1. one N₂ molecule on free-standing graphene with a hexagonal pore made by removing one C6 ring, physically adsorbed: rev-vdW-DF2 on r2SCAN+rVV10 geometries (remark: the molecule can also react with the sheet) m_opp,max within the PAW sphere 0.52 μB, μ_max (PAW sphere) 0.52 μB